Computed values

formula	case	theory	breaking C-H bond distance at the TS [Å]	TS imaginary mode frequency with a frozen slab (absolute value) [cm-1]	q_Bader(ads) at the TS [e]	zero-point energy correction to the forward activation energy [eV]
*CH2C → *CHC + *H over Ir(211)	-	rev-vdW-DF2	1.44	715	-0.46	-0.14
dissociation of adsorbed CH3OH into adsorbed CH2OH and H on CH2CHCH2-precovered Mo(110) (2.7 CH2CHCH2 per nm²)	lateral cell area: 1.12 nm²	rev-vdW-DF2	1.52	1048	-0.48	-0.20
*CH3NC → *CH2NC + *H over Ru(0001)	-	rev-vdW-DF2	1.62	907	-0.71	-0.17
*CCHCH2CCCH2CHC → *CCHCH2CCCHCHC + *H over Rh(211)	-	rev-vdW-DF2	1.52	810	-1.03	-0.13